formula, method, remark, electronic reaction energy ΔEr [eV], "ΔG_rxn (200 °C, each gas at 1 bar) [eV]", "ΔG_rxn (300 °C, each gas at 1 bar) [eV]", "ΔG_rxn (400 °C, each gas at 1 bar) [eV]"
the reaction NiCp(NO)(g) + 7/2 SiH2I2(g) → NiSi2(s) + CpH(g) + 3/2 SiI2(g) + 1/2 N2(g) + H2O(g) + 4 HI(g), RPBE//rev-vdW-DF2, "this method missed its lab check, putting depositions too far uphill", 1.00, -1.28, -1.74, -2.20